Calculated properties

- β-molybdenum digermanide in No. 139, uniaxial strain ∥ [100]: -3.6%: PBEsol calculated band gap 0.00 eV [measured: unstrained MoGe2 (phase not stated): band gap 0 eV (metallic, no gap)]